DFT results

Within rev-vdW-DF2, Sr3Bi2Se6 [R-3m] (+1.2% axial strain in the [1-100] direction) is found to have a hole effective mass mh* harmonically averaged over directions of 0.565 m₀, a strain energy of 0.731 meV atom⁻¹ and a longitudinal stress in uniaxial tension (+) or compression (−) of 0.684 GPa.

InGa4Al2N7 [R3m] was studied in PBEsol, where its hole effective mass mh* harmonically averaged over directions equals 0.574 m₀.